hybrid DFT (HSE06) predicts that interstitial O near the interface of amorphous HfO2 on amorphous InGa3Zn2O8 (3.4 Å into the amorphous HfO2 from interface 2, bonded to 2 Hf + 1 O at charge +2, bonded to 3 Hf at charge -2) (remark: one site in one model; shallow levels aren't counted; includes a wider rearrangement of the stack; the defect moves or rebonds away from this site; its depth differs with its charge) has a stable charge state at the a-InGa3Zn2O8 VBM of 2 e and a thermodynamically stable charge state for EF at the a-InGa3Zn2O8 CBM of -2 e.